DFT results

Task: estimate the DFT-PBEsol result for the (11-20) surface of B2NP (R3m, rhombohedral) (thickness t = 8.6 Å).
Answer: E_vac − E_CBM 4.7 eV

Task: estimate the PBEsol+D3 result for a (11-20) surface slab of KO3Br (≈12-Å-thick layer).
Answer: E_vac − E_CBM 2.4 eV